{"compound": "HfO2(-111) (monoclinic, clean surface)", "system": "F atom (in F3S; bonded to S, and to Hf of the surface; F-S 1.86 Å, F-surface Hf 2.26 Å) of reacted SF4 (split into F3S (on Hf and O) and F (on Hf)), coverage 0.76 per nm²", "method": "r2SCAN ΔSCF on r2SCAN+rVV10 geometries", "remark": "its lab check passed, but had no case like this; other products may be lower", "core-level F 1s binding energy (from the vacuum level of the adsorbate-free surface, calibrated to one measured line) [eV]": 690.67}